Computed values

a lone Sn adatom at a square-microfaceted A step on Rh(111) was studied in GGA-PBEsol, where its distance to the nearest Rh atom (at the step's foot) equals 2.69 Å, its Bader charge (at the step's foot) equals 0.54 e and its magnitude of its Hirshfeld spin moment (at the step's foot) equals 0.00 μB.

a lone Co adatom on two epitaxial Rh monolayers strained to the in-plane lattice of the underlying Cu(111) was studied in r²SCAN+rVV10 (remark: probably depends on the cell's size; the slab's magnetism may be an artefact; the added element's arrangement is assumed), where its distance to the nearest Rh atom (at the easiest hop's saddle) equals 2.32 Å, its height above the clean surface's outermost atom (at the easiest hop's saddle) equals 1.46 Å, its Bader charge (at the easiest hop's saddle) equals 0.43 e and its magnitude of its Hirshfeld spin moment (at the easiest hop's saddle) equals 2.38 μB.